DFT results

HSE run on beta-carborundum, boron-vacancy pair (B_C–V_C), in the lowest form on its migration path (remark: not checked against measurements) finished: minimum principal component of the elastic dipole tensor, charge state +1, Fermi level at the valence band maximum (positive for expansion) = 3.1 eV, second-largest principal value of the elastic dipole tensor P_ij at q = +1 with the Fermi level at the valence band edge (positive sign for expansion) = 6.0 eV, largest principal elastic dipole component, q = +1, Fermi level referenced to and set at the VBM (positive sign for lattice dilation) = 8.0 eV
r²SCAN run on monoclinic hafnium(IV) oxide, fluorine-nitrogen pair (F_O–N_O), in its lowest form at each charge (remark: the supercell may bias an open shell's anisotropy; unreliable, as a carrier is only weakly bound; not checked against measurements) finished: minimum principal component of the elastic dipole tensor, charge state -1, Fermi level at the valence band maximum (positive for expansion) = 1.7 eV, second-largest principal value of the elastic dipole tensor P_ij at q = -1 with the Fermi level at the valence band edge (positive sign for expansion) = 2.2 eV, largest principal elastic dipole component, q = -1, Fermi level referenced to and set at the VBM (positive sign for lattice dilation) = 9.8 eV